| Compound | Symmetry | Case | Functional | Remark | Result |
|---|---|---|---|---|---|
| amorphous SiO2 film on amorphous InGaZnO4 | - | In atom (bonded to 5 O at 1.99 to 2.34 Å; 2.9 Å from the defect's centre; 0.5 Å into the amorphous SiO2 from the interface) at an O vacancy with added Cl (charge +1; 0.6 Å into the amorphous InGaZnO4 from the interface) in a stack | r2SCAN ΔSCF on HSE06 geometries | atoms' shifts narrowly missed their lab check; one small model of the interface; includes a wider rearrangement of the stack; includes this model's interface dipole | In 3d core-level shift with respect to the mean binding energy in the interior of a-InGaZnO4 without the defect 0.50 eV |
| Ni(CH3CH(CH3)NCHCNCH(CH3)CH3)(iPr-dad) adsorbed on Si-terminated NiSi2(111) | - | iPr-dad: 1,4-diisopropyl-1,4-diazabutadiene | rev-vdW-DF2 | - | q_ads (Bader) -2.81 e; adsorbate-induced work function change, one adsorbate per 1.54 nm² -1.14 eV; harmonic ν_max of the adsorbate 3028 cm⁻¹ |
| gaseous SiH2(CF3) | - | name: dihydrido(trifluoromethyl)silicon | ωB97M-V without VV10//ωB97X-D3(BJ) | not checked against measurements | static isotropic electronic polarizability α_iso 6.96 Å³ |
| phosphosilicate glass with one P to eight Si (modelled as Si32P4O74) | - | reaction P=O + HF → P(F)-OH of one molecule with one P=O bond, at one 1.45 Å bond picked as typical, with the attacked P bonded to O at 1.45, O at 1.55, O at 1.55 and O at 1.59 Å, and the double bond's O to 1 P, in the product | r2SCAN+rVV10 | the glass is a bond-switching model | distance from the attacked P to the double bond's O 1.56 Å; distance between the attacked P and the F of the molecule 1.70 Å; distance between the attacking molecule's fluorine and the transferring hydrogen 1.99 Å; distance from the double bond's O to the transferred H 0.98 Å |
| β-silicon nitride | - | Si-site B, charge -1, no free-carrier scattering, 1e20 defects/cm³ | r2SCAN + T-matrix and Boltzmann transport | this method missed its lab check on dopants that give free carriers; this method makes the pure crystal's conductivity far too high | ⟨τ_ph-def⁻¹⟩ at 2 THz (mass difference only) 0.047 ns⁻¹; ⟨τ_ph-def⁻¹⟩ at 3 THz (mass difference only) 0.30 ns⁻¹; ⟨τ_ph-def⁻¹⟩ at 4 THz (mass difference only) 0.72 ns⁻¹; ⟨τ_ph-def⁻¹⟩ at 6 THz (mass difference only) 3.8 ns⁻¹; ⟨τ_ph-def⁻¹⟩ at 8 THz (mass difference only) 13 ns⁻¹; ⟨τ_ph-def⁻¹⟩ at 12 THz (mass difference only) 22 ns⁻¹ |
| isolated neutral O–Tl atom pair | - | lowest electronic state found, relative to the separate atoms | scalar-relativistic r2SCAN | not checked against measurements; lacks spin-orbit coupling, which matters here | V(r = 1.4 Å) 6.626 eV; V(r = 1.5 Å) 2.102 eV; V(r = 1.6 Å) -0.573 eV; V(r = 1.8 Å) -2.876 eV |
| bare monoclinic ZrO2(-111) | - | N atom (bonded to 2 C and Hf; one of 2 alike) of intact adsorbed Hf(NEtMe)4, coverage 0.75 per nm² | PBEsol ΔSCF on r2SCAN+rVV10 geometries | its lab check passed, but had no case like this | N 1s core ionization energy (relative to the vacuum level of the surface with no adsorbate, calibrated using one experimental peak) 402.31 eV |
| Rh 2-atom cluster supported on TiN(111) with a complete O layer occupying the next layer of N sites | - | lowest form found, unreacted with the surface | RPBE | the same calculation in r2SCAN+rVV10 missed its lab check; rests on an intact structure that is metastable against reacting with the surface; an idealized termination | average adatom–adatom binding energy per atom of the cluster, isolated-adatom reference (positive = attractive) 0.24 eV; E_(N−1) + E_1 − E_N (adsorbed clusters and isolated adatom) 0.47 eV; energy per atom relative to the bulk metal 3.15 eV; E_b/n relative to isolated gas-phase atoms (positive = bound) 1.84 eV |
| Si(100)-2×1:H, with a single H on every dimer atom | - | reaction BuPO3H2 → O2P(OH)Bu* + H* (by O-H scission, opening one of the surface's Si-Si bonds; BuPO3H2 = butylphosphonic acid), 1.18 nm² cell | r2SCAN+rVV10 | - | length of the new H-Si bond in the product 1.48 Å; length of the new O-Si bond in the product 1.67 Å |
| cubic gold | #225 | Al substituting for Au at an intrinsic stacking fault (ISF) on (111) | r2SCAN (VASP) | - | aluminum Bader net charge at the nearest site to the fault plane 1.8 e; minimum Al–Au separation for the site nearest the fault plane 2.867 Å; off-center displacement of Al at the site closest to the fault plane 0.01 Å; Bader charge of Al far from the fault 1.8 e; shortest Al–Au bond length far from the fault 2.865 Å; Al off-site displacement (far from the fault plane) 0.00 Å |
| hexagonal ZrMoP | #189 | r2SCAN structure | PBEsol + Boltzmann transport with a constant mean free path | the same calculation in r2SCAN missed its lab check; the mean Hall coefficient's sign depends on the scattering that is assumed; so anisotropic that a polycrystal's value can lie far from the mean | ordinary Hall coefficient R_0 at 295 K in a weak field parallel to a (negative for electron-like carriers) 6.61 ×10⁻¹⁰ m³/C; 295 K low-field ordinary Hall coefficient (B along c, electrons negative, holes positive) -1.57 ×10⁻¹⁰ m³/C; direction-averaged ordinary low-field Hall coefficient R_H at 295 K (negative for electrons) 3.88 ×10⁻¹⁰ m³/C |
| bond-breaking attack by aqueous OH⁻, with N(CH3)4⁺ present, on the Si–O bond of the low-k SiOCH model cluster Si(CH3)3–OSiH3 | - | 3 further explicit waters, etchant at 1 mol/L, its parts already together, associative path | ωB97M-V/C-PCM//B3LYP-D4 | this method missed its lab check | maximum Gibbs energy rise from the reactants or any minimum to a later transition state at 25 °C 61.5 kJ/mol; log10 of the per-bond transition state theory rate in s⁻¹ at 25 °C with 1 M preformed etchant complex 2.0 |
| gas-phase reaction Al(hfac)(CH3)2 → Al(hfac)(CH3) + CH3 | - | hfac: hexafluoroacetylacetonate | r2SCAN+rVV10//PBE0-D3(BJ) | not checked against measurements | reaction enthalpy Δ_rH at T = 298 K 235.7 kJ/mol |
| (10-14)-oriented NiCl2 surface | - | reaction Ni* + Cl* + HNMe2(g) → Ni(NMe2)* + HCl(g) at a top Ni atom (originally bonded to 5 Cl), 1.44 nm² cell | rev-vdW-DF2//r2SCAN+rVV10 | not checked against measurements; its electronic state is in doubt | reaction energy ΔE for taking up the ligand 0.52 eV |
| bare TiN(100) against amorphous HfO2 terminated by 6.7 OH per nm² | - | initial uptake of tetrakis(dimethylamido)hafnium with no inhibitor, precursor at 10 Pa | transition-state theory on rev-vdW-DF2//r2SCAN+rVV10 (no better than guessing on published processes) | this method missed its lab check on sticking probabilities; first steps on ideal surfaces, not a film's selectivity; one patch of a glass that a learned potential made; this approach missed its lab check on selectivity; uptake on TiN(100) may be too high | log10 of the uptake rate on TiN(100) over that on HfO2 at 150 °C 0.0; log10 of the uptake rate on TiN(100) over that on HfO2 at 250 °C 0.0; log10 of the uptake rate on TiN(100) over that on HfO2 at 350 °C 0.1 |
| wz-ZnO with Al and compensating vacancies on 12.5% and 6.25% of the cation lattice sites, respectively | - | stress-free, one quasi-random Zn39Al6O48 cell, single domain | r2SCAN+rVV10 | not checked against measurements | 33 component of the piezoelectric stress tensor e 1.35 C m⁻²; 31 component of the piezoelectric stress tensor e -0.65 C m⁻²; 15 component of the piezoelectric stress tensor e -0.48 C m⁻²; thin-film piezoelectric stress constant e31,f (clamped) -1.35 C m⁻² |